Simulation summary

compound	symmetry	case	theory	shear modulus (Hill average) [GPa]	Young's modulus (Hill average) [GPa]	Poisson's ratio (Hill average)	longitudinal speed of sound in a polycrystal [km/s]	transverse speed of sound in a polycrystal [km/s]	elastic Debye temperature [K]
CdCaSi2O6	P4/mmm	1:1 superlattice	MACE-MPA-0 (machine-learned potential)	140.3	348.6	0.242	8.757	5.107	799.0